ZnS (P63mc), wurtzite structure, in tension along [0001], other stresses relaxed; DFT (r2SCAN); Young's modulus (at small strain) 130 GPa
RuSi (ruthenium monosilicide) (Pm-3m), under uniaxial compression along [100], all other stress components relaxed; DFT (r2SCAN); Young's modulus (at small strain) 481 GPa